* trigonal TiWP2 (No. 164), neutral antisite Ti on the W sublattice (Ti_W), 36-atom supercell, elemental reference states: PET-MAD-S 1.6 (machine-learned potential) defect formation energy -2.0 eV
* rhombohedral MoNiAl10 (No. 148), substitutional Mn on the Ni site (Mn_Ni), 1 out of 4: HSE06 hybrid DFT density of states within about 0.4 eV of the Fermi level 0.351 states/eV per atom
* triclinic Sn5GeSi6N16 (No. 1): r2SCAN meta-GGA density 4.833 g/cm³, mean distance to the nearest neighbour 1.792 Å, lattice constant a 5.969 Å, lattice constant b 8.365 Å, lattice constant c 8.385 Å, mean distance from Ge to its 4 nearest neighbours 1.826 Å
* trigonal MgCd2S2Te (No. 156), neutral vacancy on the Te sublattice (V_Te), 24-atom supercell, elemental reference states: GGA-PBEsol defect formation energy 1.7 eV
* tetragonal Pt6PdNi (No. 123), neutral antisite Pd on the Pt sublattice (Pd_Pt) (next to 4 Pd and 8 Pt), 32-atom host supercell: GGA-PBEsol density of states within about 0.4 eV of the Fermi level 1.468 states/eV per atom, spin polarisation near the Fermi level -17.07 %, net spin moment of the cell 6.357 μB, largest spin moment on one atom 0.745 μB
* rhombohedral Mg15PTe16 (No. 160): TPSS largest spin moment on one atom 0.279 μB
* monoclinic WSTe (No. 6), nanosheet, 1L: mTASK electron affinity 3.3 eV
* Ta2W9Mo, (10-10) film, about 8 Å thick ({211} on the underlying cubic axes), with Re for the outermost W: HSE06 hybrid DFT density of states within about 0.2 eV of the Fermi level 0.602 states/eV per atom
* PuI3 (Cmcm): rVV10 (remark: doubtful) density of states within about 0.2 eV of the Fermi level 1.393 states/eV per atom, spin polarisation near the Fermi level 99.99 %
* orthorhombic MgCd2Hg2Te5 (No. 22), substitutional Sb on the Te site (Sb_Te) (next to 4 Hg), 1 out of 15: GGA-PBEsol substitution energy 1.0 eV
* tetragonal ordered Mg0.5Zn0.5Sc (No. 123), neutral antisite Zn on the Sc sublattice (Zn_Sc), 32-atom host supercell: r2SCAN meta-GGA density of states within about 0.4 eV of the Fermi level 0.832 states/eV per atom
* hexagonal Mg14MnBi (No. 187), substitutional Cd on the Mg site (Cd_Mg) (next to 2 Bi and 10 Mg), 1 out of 42: HSE06 hybrid DFT (remark: doubtful: it includes the strain energy of another functional's geometry) substitution energy -0.1 eV
* Co2AuCu3Sn6 (P312): PET-OMat-S (machine-learned potential) lowest optical phonon at the zone centre (negative if imaginary) 57.97 cm⁻¹
* Nb4VC5, (110)-oriented slab, ~9 Å thick ({321} of the parent cubic lattice), outermost Nb replaced by Ta: TM theoretical band gap 0.0 eV
* Y2NiGe (P21/m), (010) surface, 8.2 Å film: PET-OMat-S (machine-learned potential) surface energy 1.2 J/m2
* B1 BaO: B1WC theoretical widest gap near the Fermi level 3.130 eV, theoretical gap between filled and empty levels 3.130 eV; vs expt.: band gap = 3.98 eV (NaCl structure, 2 K, direct, at X)